Computed values

Calculations on a Si atom (bonded to 4 O at 1.63 to 1.64 Å; 5.4 Å into the amorphous SiO2 from the electrode's outer plane) in a stack of a-SiO$_{2}$ between two Ru(0001) contacts (1.1 extra O/nm²) with r2SCAN ΔSCF (remark: atoms' shifts narrowly missed their lab check; one small model of the interface; the oxide's binding energies are probably too high) yield a core-level Si 2p binding energy (from the Fermi level, calibrated to one measured line) of 103.94 eV.